| Crystal | Theory | Remark | Result |
|---|---|---|---|
| oxygen adsorbed on a single atomic layer of platinum over silver on gold (111) | HSE06 (our DFT code, free layers: 2, k points: 12, layers: 4) | - | oxygen adsorption energy (θ = 1/4 ML) -1.53 eV; differential O chemisorption energy (1/4 → 1/2 ML) -0.73 eV; work function shift at 1/4 ML coverage -0.18 eV |
| oxygen adsorbed on a single atomic layer of nickel on cobalt (0001) subjected to +1.5% strain | BEEF-vdW (VASP) | - | oxygen adsorption energy (θ = 1/4 ML) -2.05 eV; work function shift at 1/4 ML coverage 0.90 eV |
| oxygen on Ta(110) | r2SCAN (VASP, free layers: 2, k points: 12, layers: 4) | - | oxygen adsorption energy (θ = 1/4 ML) -5.25 eV; differential O chemisorption energy (1/4 → 1/2 ML) -5.07 eV; O adsorption energy (θ = 1/2 → 1 ML) -4.23 eV |
| oxygen on -2%-strained Co_ML/Cu/Ni(111) | r2SCAN (VASP, free layers: 2, k points: 12, layers: 4, vacuum ang: 15) | - | oxygen adsorption energy (θ = 1/4 ML) -2.74 eV; work function shift at 1/4 ML coverage 0.01 eV |
| O/Al(111) at -4.5% strain | r2SCAN (VASP, free layers: 2, k points: 12, layers: 4) | - | oxygen adsorption energy (θ = 1/4 ML) -4.53 eV; differential O chemisorption energy (1/4 → 1/2 ML) -4.53 eV; work function shift at 1/4 ML coverage -0.03 eV; surface-normal vibrational wavenumber of O at 1/4 ML 449 cm⁻¹ |
| O/Ni/Cu/Ni(111) at +4.8% strain | the mean of r2SCAN and BEEF-vdW | - | oxygen adsorption energy (θ = 1/4 ML) -2.82 eV; differential O chemisorption energy (1/4 → 1/2 ML) -1.96 eV; O adsorption energy (θ = 1/2 → 1 ML) -0.46 eV; work function shift at 1/4 ML coverage 0.71 eV; surface-normal vibrational wavenumber of O at 1/4 ML 455 cm⁻¹; energy change ΔE for reversing the order of the top two layers beneath an oxygen adlayer 0.38 eV/atom |
| O on Ce(111) | the mean of r2SCAN and BEEF-vdW | - | oxygen adsorption energy (θ = 1/4 ML) -5.44 eV; energy change ΔE for reversing the order of the top two layers beneath an oxygen adlayer 0.00 eV/atom |
| O/Pt/Cu/Pt(111) at -1% strain | RPA (VASP, free layers: 2, k points: 12, layers: 4) | - | oxygen adsorption energy (θ = 1/4 ML) -0.56 eV; differential O chemisorption energy (1/4 → 1/2 ML) -0.09 eV |
| oxygen on a monolayer of Pt on Pt on Pd(111) at +1% strain | the mean of r2SCAN and BEEF-vdW | - | oxygen adsorption energy (θ = 1/4 ML) -1.16 eV; differential O chemisorption energy (1/4 → 1/2 ML) -0.59 eV; O adsorption energy (θ = 1/2 → 1 ML) 0.49 eV; work function shift at 1/4 ML coverage 0.16 eV; surface-normal vibrational wavenumber of O at 1/4 ML 463 cm⁻¹; energy change ΔE for reversing the order of the top two layers beneath an oxygen adlayer 0.00 eV/atom |
| oxygen adsorbed on a single atomic layer of technetium on iridium (111) subjected to +4.5% strain | HSE06 (our DFT code, free layers: 2, k points: 12, layers: 4) | - | oxygen adsorption energy (θ = 1/4 ML) -4.19 eV; differential O chemisorption energy (1/4 → 1/2 ML) -3.71 eV; work function shift at 1/4 ML coverage 0.00 eV |
| oxygen adsorbed on a single atomic layer of copper on ruthenium (0001) subjected to +3% strain | BEEF-vdW (VASP, free layers: 2, k points: 12, layers: 4) | - | oxygen adsorption energy (θ = 1/4 ML) -1.78 eV; differential O chemisorption energy (1/4 → 1/2 ML) -0.77 eV; O adsorption energy (θ = 1/2 → 1 ML) 0.56 eV |
| O-covered Ir–Os–Ir(111) surface | r2SCAN (VASP, free layers: 2, k points: 12, layers: 4, spin orbit: False) | - | oxygen adsorption energy (θ = 1/4 ML) -1.54 eV; surface-normal vibrational wavenumber of O at 1/4 ML 499 cm⁻¹ |
| O adlayer on a monolayer Cu film on the Ir(111) substrate | r2SCAN (our DFT code) | - | oxygen adsorption energy (θ = 1/4 ML) -2.28 eV; differential O chemisorption energy (1/4 → 1/2 ML) -1.21 eV; O adsorption energy (θ = 1/2 → 1 ML) 0.16 eV; work function shift at 1/4 ML coverage 0.86 eV; surface-normal vibrational wavenumber of O at 1/4 ML 427 cm⁻¹ |
| O/Co(0001) at +3% strain | r2SCAN (VASP, four layers) | - | oxygen adsorption energy (θ = 1/4 ML) -2.88 eV; work function shift at 1/4 ML coverage 0.52 eV |
| oxygen on a monolayer of Mo on Ag on Au(111) | the mean of r2SCAN and BEEF-vdW | - | oxygen adsorption energy (θ = 1/4 ML) -4.82 eV; work function shift at 1/4 ML coverage -0.59 eV; energy change ΔE for reversing the order of the top two layers beneath an oxygen adlayer 1.3 eV/atom |
| O/Ni(111) at +5% strain | BEEF-vdW (Quantum ESPRESSO, free layers: 2, k points: 12, layers: 4) | - | oxygen adsorption energy (θ = 1/4 ML) -2.41 eV |
| oxygen on +0.6%-strained Re_ML/Os/Ru(0001) | BEEF-vdW (VASP, free layers: 2, k points: 12, layers: 4) | - | oxygen adsorption energy (θ = 1/4 ML) -3.29 eV; differential O chemisorption energy (1/4 → 1/2 ML) -3.16 eV; O adsorption energy (θ = 1/2 → 1 ML) -2.85 eV |
| O/Ti/Zr/Ti(0001) at +2% strain | the mean of r2SCAN and BEEF-vdW | a layer is far from its own lattice | oxygen adsorption energy (θ = 1/4 ML) -6.33 eV; differential O chemisorption energy (1/4 → 1/2 ML) -5.92 eV; energy change ΔE for reversing the order of the top two layers beneath an oxygen adlayer 0.16 eV/atom |
| oxygen on -3%-strained Ni_ML/Cu/Zn(0001) | the mean of r2SCAN and BEEF-vdW | - | oxygen adsorption energy (θ = 1/4 ML) -2.74 eV; energy change ΔE for reversing the order of the top two layers beneath an oxygen adlayer 0.33 eV/atom |
| oxygen adsorbed on a single atomic layer of palladium on ruthenium (0001) subjected to -1.3% strain | BEEF-vdW (Quantum ESPRESSO, free layers: 2, k points: 12, layers: 7) | - | oxygen adsorption energy (θ = 1/4 ML) -0.43 eV |
| oxygen on Tc(0001) at -0.4% strain | the mean of r2SCAN and BEEF-vdW | - | oxygen adsorption energy (θ = 1/4 ML) -3.58 eV; work function shift at 1/4 ML coverage 0.35 eV; energy change ΔE for reversing the order of the top two layers beneath an oxygen adlayer 0.00 eV/atom |
| oxygen on Pt(111) at +3% strain | the mean of r2SCAN and BEEF-vdW | - | oxygen adsorption energy (θ = 1/4 ML) -1.35 eV; differential O chemisorption energy (1/4 → 1/2 ML) -0.91 eV; O adsorption energy (θ = 1/2 → 1 ML) 0.1 eV; work function shift at 1/4 ML coverage 0.17 eV; surface-normal vibrational wavenumber of O at 1/4 ML 407 cm⁻¹; energy change ΔE for reversing the order of the top two layers beneath an oxygen adlayer 0.00 eV/atom |
| O adlayer on a monolayer Ru film on the Au(111) substrate | r2SCAN (our DFT code, four layers) | - | oxygen adsorption energy (θ = 1/4 ML) -4.20 eV; differential O chemisorption energy (1/4 → 1/2 ML) -3.42 eV |
| oxygen adsorbed on a Cu bilayer on Co(0001) at a strain of +3% | the mean of r2SCAN and BEEF-vdW | - | oxygen adsorption energy (θ = 1/4 ML) -1.66 eV; differential O chemisorption energy (1/4 → 1/2 ML) -0.24 eV; O adsorption energy (θ = 1/2 → 1 ML) 1.17 eV; energy change ΔE for reversing the order of the top two layers beneath an oxygen adlayer 0.00 eV/atom |